DFT results

compound	symmetry	case	theory	remark	surface energy [J/m2]
ilmenite-type ZnGeO3	-	(10-11)-oriented surface, film thickness 12.4 Å	DFT-LDA	doubtful: it includes the strain energy of another functional's geometry	1.90
Sc6AgTe2	#189	(10-10)-oriented surface, film thickness 6.7 Å	r²SCAN	-	0.95
MgZr2Mo	P4/mmm	(110) surface, 7.2 Å film	r²SCAN+SOC	-	1.74
Ti3Co2Au3	P-62m	(10-10) surface, 11.8 Å film	r²SCAN	-	2.46